DFT results

| formula | space group | case | theory | surface energy [J/m2] |
|---|---|---|---|---|
| hexagonal Sc₂GeTe | P6₃/mmc, #194 | (112̄0) facet, 4.0 Å thin film | r2SCAN meta-GGA | 0.93 |